Simulation summary

Within PBEsol ΔSCF on r²SCAN+rVV10 geometries, a Si atom (in H8NSi3; bonded to 3 H and N; Si-N 1.84 Å) of reacted trisilylamine (split into H8NSi3 (on Ga and O) and H (on Ga)) on bare (010) β-Ga2O3 (coverage 0.73 per nm²) (remark: its lab check passed, but had no case like this; the surface is metastable, as it has a lower form; other products may be lower) is found to have an EB(Si 2p3/2) (adsorbate-free surface E_vac = 0, calibrated to one experimental line) of 107.47 eV.

An In atom (bonded to 5 O; to 6 O without the defect; 2.63 Å from the defect) at an O vacancy (charge +2; the missing O was bonded to 4 In; nearest metals In at 2.1 Å, In at 2.4 Å, In at 2.6 Å, In at 3.1 Å and In at 3.1 Å) in amorphous oxide of In and Zn in the atomic ratio 5:1 was studied in r²SCAN (remark: such values missed their lab check, which had only other elements; a learned potential made the glass), where its quadrupole coupling constant C_Q of ¹¹⁵In equals 172 MHz and its asymmetry parameter of the nuclear quadrupole interaction equals 0.55.

Within HSE06, a near-interface boron interstitial in SiO2/Si(001) model 2 (0.6 Å into the Si from interface 1, bonded to 2 O + 1 Si at charge +1, bonded to 2 O + 1 Si at charge -1) (remark: one site in one model; includes a wider rearrangement of the stack; not converged with the cell's size; this method missed its lab check) is found to have a trap energy ET − EV for the +1/0 transition, referenced to the Si valence band of 0.35 eV, an E_CBM(Si) − ε(+1/0) of 0.78 eV, a (+1/0) charge transition level above the VBM of amorphous SiO2 of 4.11 eV and an E_CBM(a-SiO2) − ε(+1/0) of 3.36 eV.

Within r²SCAN ΔSCF on HSE06 geometries, an O atom (bonded to 1 Ga at 1.98 Å and 3 Hf at 2.19 to 2.35 Å; 2.2 Å from the defect's centre; 1.4 Å into the amorphous HfO2 from the interface) at an O vacancy (charge +2; 2.0 Å into the amorphous HfO2 from the interface) in a stack of amorphous InGa3Zn2O8 with an amorphous HfO2 overlayer (remark: atoms' shifts narrowly missed their lab check; one small model of the interface) is found to have an O 1s CLS vs. mean BE inside defect-free a-HfO2 of 1.18 eV.

the reaction Rh(CH2CHCH2)(CO)2* → Rh(CH2CHCH2)(CO)* + CO* on Si-terminated MnP-type RhSi(011) (axes b < a < c) precovered with 7.6 Cl per nm² (1.58 nm² cell) was studied in optB88-vdW//rev-vdW-DF2 (remark: the same calculation in rev-vdW-DF2 missed its lab check on clean surfaces' barriers; the layer rearranges into a higher form than its reference, and a lower one may exist), where its Ea from the adsorbed reactant equals 0.13 eV and its transition-state energy referenced to the vapour-phase reactant equals -0.94 eV.

An O atom (bonded to 3 Ga; 2.63 Å from the defect) at an O vacancy holding one H (charge +1; as H on metal; the missing O was bonded to 3 Ga; nearest metals Ga at 1.7 Å, Ga at 2.1 Å, Ga at 2.2 Å, Ga at 3.4 Å and Ga at 3.6 Å) in amorphous oxide of In and Ga in the atomic ratio 1:5 was studied in r²SCAN (remark: not checked against measurements; a learned potential made the glass; the structure isn't a minimum in HSE06; without the cell's charged background, about 0.2 eV higher per unit of positive charge; with the core hole its sign may differ), where its initial-state O 1s core-level binding energy shift relative to the O average in the defect-free film equals 0.13 eV and its initial-state O 1s core-level binding energy shift relative to the same atom in the defect-free structure equals 0.28 eV.

A surface W atom (bonded to 10 W, and to 2 C and Ru of the adsorbate; level with the adsorbate-free surface's top heavy atom; one of 2 alike) beside intact adsorbed (benzene)(1,3-cyclohexadiene)ruthenium on bare W(110) (coverage 0.88 per nm²) was studied in r²SCAN+rVV10 (remark: partly dissociated, with a bond stretched by over 18%), where its smallest bonded W–W distance equals 2.69 Å, its largest bond length d(W–W) equals 3.21 Å, its minimum W–C bond distance to the adsorbed species equals 2.32 Å, its d_max(W–C_ads) equals 2.48 Å and its r(W_surf–Ru_ads) equals 2.86 Å.

Within rev-vdW-DF2, the reaction Ni(tmeda)Cl2* → NiCl2* + tmeda* on Al/Ni-terminated NiAl(110) precovered with 7.3 CH3 per nm² (1.64 nm² cell, tmeda: tetramethylethylenediamine) (remark: this method missed its lab check on clean surfaces' barriers; the clean surface's value is doubtful; DFT didn't follow the whole path; it binds differently on the clean surface) is found to have a change in transition-state energy from the clean surface, with both energies relative to the gas of 0.82 eV.

Within r²SCAN-D4//ωB97X-D3(BJ), the gas-phase protolysis Sc(CH3O)2Cl + CH3OH → Sc(CH3O)3 + HCl (remark: the same calculation in ωB97M-V missed its lab check on transition metals' reaction enthalpies) is found to have a ΔH of reaction at 298 K of 45.2 kJ mol⁻¹.

The reaction N-Ta(NtBu)(NEt2)2* + NH3 + NH3 → N-Ta(NtBu)(NH2)(NEt2)* + HNEt2 + NH3 (co-reactant's ligand exchange; following N-H* + Ta(NtBu)(NEt2)3 → N-Ta(NtBu)(NEt2)2* + HNEt2; the grafted Ta is bonded to one NH of the surface) on β-phase Si3N4(0001) at coverages of 6.0 NH2 nm⁻² and 6.0 NH nm⁻² (1.50 nm² cell) was studied in r²SCAN+rVV10, where its highest occupied level of the slab relative to the vacuum level after the reaction and removal of any gaseous product equals -4.61 eV, its lowest unoccupied eigenvalue of the final-state slab (E_vac = 0, any gas-phase product removed) equals -0.91 eV and its change in slab dipole per cell along the outward normal from before to after the step, once any volatile product has left equals -0.28 e Å.

An O atom (neighbours Ga at 1.83 Å (which has 4 O), Ga at 1.93 Å (5 O), Ga at 1.99 Å (5 O); 2.71 Å from the defect) at an O vacancy (charge +2; the missing O was bonded to 1 In and 2 Ga; nearest metals In at 2.0 Å, Ga at 2.7 Å, Ga at 3.0 Å, Ga at 3.2 Å and Ga at 3.7 Å) in underdense amorphous InGaZnO4 of density 4.75 g/cm³ was studied in r²SCAN with half a core hole (remark: such values missed their lab check; a learned potential made the glass; includes a lasting rearrangement of the glass), where its O K-edge onset energy relative to that of the same atom in the defect-free cell equals -0.67 eV and its O K-edge XAS spectral centroid relative to that of the same atom in the absence of the defect equals 0.09 eV.

Within RPBE on r²SCAN geometries, a lithium-for-silicon substitution in Pd2Si (palladium silicide) (space group P-62m, No. 189) (the lowest of the inequivalent sites) (remark: not checked against measurements) is found to have a solution energy of Li relative to bulk Li and bulk Si of 0.52 eV.

the cleavage of the Si–H bond in the Si(GeH3)3–H cluster model of SiGe by NH2O⁻ in aqueous solution (3 further explicit waters, etchant at 1 mol/L, associative path) was studied in ωB97M-V/SMD//B3LYP-D4 (remark: this method missed its lab check), where its Gibbs energy of activation at 25 °C taken as the largest increase from the reactants or any preceding minimum equals 75.8 kJ mol⁻¹, its log10 of the Eyring rate constant per bond (s⁻¹) at 25 °C and 1 M etchant equals -0.5 and its per-bond log_10(k_TST/L mol⁻¹ s⁻¹) at 25 °C in the dilute limit equals -0.5.

An O atom (bonded to 4 Zn; 3.28 Å from the defect) at an O vacancy with one H 2.4 Å away (charge -1; as H on metal; the missing O was bonded to 2 In, 1 Ga and 1 Zn; the metals nearest to the vacant site are In at 1.7 Å, Ga at 1.9 Å, Zn at 2.3 Å, In at 2.6 Å and Zn at 3.4 Å) in a-In–Ga–Zn–O with cation ratio In:Ga:Zn = 1:3:6 was studied in LAK on r²SCAN geometries (remark: such values missed their lab check; a learned potential made the glass; it may ionize in a larger cell; metals trap two of the electrons, and in HSE06 such forms are almost never as stable as charge +1), where its C_Q(¹⁷O) equals -1.71 MHz.

Within HSE06, interstitial Si near the interface of Si4O5N2 on Si(001) (1.2 Å into the Si from interface 1, bonded to 1 N + 1 O + 1 Si at charge +2, bonded to 1 N + 3 Si at charge 0) (remark: one site in one model; a metastable level; this method missed its lab check) is found to have a (+1/0) charge transition level above the VBM of amorphous Si4O5N2 of 2.80 eV and an E_CBM(a-Si4O5N2) − ε(+1/0) of 3.20 eV.

A Ga atom (bonded to 4 O at 1.82 to 1.91 Å) in amorphous oxide of Ga and Zn in the atomic ratio 5:1 (defect-free, quenched sample 8) was studied in LAK on r²SCAN geometries (remark: such values missed their lab check; a learned potential made the glass), where its C_Q (e²qQ/h) of ⁷¹Ga equals 20.9 MHz.

atomic nitrogen incorporated interstitially in tetragonal WSi2 just below its Si-terminated (112) facet (the most weakly bound atom of an adsorbed layer of 4.8 N atoms/nm² (4 per cell), with the others left on the surface, most stable site 2.15 to 4.3 Å deep) was studied in r²SCAN+rVV10 on rescaled rev-vdW-DF2 geometries (remark: the same calculation in rev-vdW-DF2 missed its lab check on pure metals), where its E_rel with respect to N_ads equals 3.35 eV.

Within r²SCAN+rVV10, one CH4 molecule in non-crystalline TiSi2O6 (at one cell's bottleneck, in a ring of 1 Ti, 5 Si and 6 O atoms, centred 1.81 Å from the nearest atom of the undisturbed glass, closest contact H to O 2.07 Å, at the transition state) (remark: a learned potential made the glass) is found to have a highest harmonic frequency of the guest (host atoms fixed) of 3310 cm-1, a 2nd highest harmonic eigenfrequency of the guest with the glass immobilised of 3240 cm-1, a 3rd highest harmonic frequency from the guest-only partial Hessian of 3160 cm-1, a 4th highest harmonic frequency of the guest (host atoms fixed) of 3040 cm-1, a 5th highest harmonic frequency of the guest (host atoms fixed) of 1590 cm-1 and a 6th highest harmonic frequency of the guest (host atoms fixed) of 1570 cm-1.

cubic SrTiO3 (Pm-3m) with Zr on 3.7% of the Ti sites (6.2×10²⁰ cm⁻³) (periodic array of neutral dopants, at the undoped r2SCAN lattice) was studied in r²SCAN (remark: not checked against measurements; forms that distort the whole host were lower), where its mean normal strain (εxx + εyy + εzz)/3 on freeing the cell equals 0.235 %, its linear lattice strain per unit dopant concentration equals 3.79 Å^3 and its calculated band gap change due to dopant-induced lattice strain alone equals -0.016 eV.

A Cl atom (in CH3AlCl; bonded to Al, and to Hf of the surface; accepting an H bond from O) of the adsorbed product of the step O-H* + AlMe2Cl → O-AlMeCl* + CH4 on hydroxylated monoclinic HfO2(001) surface (7.6 bridging OH/nm²) (coverage 0.95 per nm²) was studied in HSE06 ΔSCF on r²SCAN+rVV10 geometries (remark: its lab check passed, but had no case like this; the product may have lower forms), where its EB(Cl 2p3/2) (adsorbate-free surface E_vac = 0, calibrated to one experimental line) equals 203.63 eV.

An O atom (bonded to 4 In at 2.12 to 2.40 Å) in a-In–Ga–Zn–O with cation ratio In:Ga:Zn = 4:1:1 (defect-free, quenched sample 5) was studied in LAK on r²SCAN geometries (remark: such values missed their lab check; a learned potential made the glass), where its C_Q(¹⁷O) equals -3.10 MHz.

Within r²SCAN, an O atom (bonded to 5 Zn; to 4 Zn without the defect; 3.53 Å from the defect) at an O vacancy with one H 4.0 Å away (charge -1; as H on metal; the missing O was bonded to 4 Zn; the metals nearest to the vacant site are In at 1.9 Å, Zn at 2.0 Å, Zn at 2.0 Å, Zn at 2.0 Å and In at 3.2 Å) in amorphous In-Zn oxide (In:Zn = 1:5) (remark: such values missed their lab check; a learned potential made the glass; it may ionize in a larger cell; metals trap two of the electrons, and in HSE06 such forms are almost never as stable as charge +1) is found to have a C_Q(¹⁷O) of -2.70 MHz and an asymmetry parameter of the nuclear quadrupole interaction of 0.09.

gaseous BrCN (name: cyanogen bromide) was studied in binary-encounter-Bethe (BEB) theory on G0W0 levels//ωB97X-D3(BJ) (remark: not checked against measurements), where its total electron ionization cross section at 12 eV equals 0.00352 Å², its total electron ionization cross section at 15 eV equals 0.641 Å², its total electron ionization cross section at 20 eV equals 2.24 Å², its total electron ionization cross section at 30 eV equals 4.49 Å², its total electron ionization cross section at 50 eV equals 6.40 Å² and its total electron ionization cross section at 70 eV equals 6.83 Å².

a single Au adatom on Al(100) was studied in transition-state theory on r²SCAN+rVV10 (remark: this method missed its lab check on barriers), where its per-path rate constant for hopping in the lowest-barrier direction at 25 °C equals 0.00018 s⁻¹, its per-path rate constant for hopping in the lowest-barrier direction at 100 °C equals 0.33 s⁻¹, its per-path rate constant for hopping in the lowest-barrier direction at 250 °C equals 1700 s⁻¹ and its per-path rate constant for hopping in the lowest-barrier direction at 400 °C equals 200000 s⁻¹.